Calculated properties

We ran r2SCAN meta-GGA on tungsten-site molybdenum complexed with a selenium monovacancy (Mo_{W}–V_{Se}) in 2H-tungsten diselenide (2H polytype, at the measured lattice, charge 0, atom: Se with 1 Mo at 2.49 Å and 2 W at 2.49 Å, 2.5 Å from the defect) and found that its ground-state Bader charge of Se is -0.52 e and its shift in the QTAIM atomic charge of Se from its value in the defect-free crystal is 0.02 e.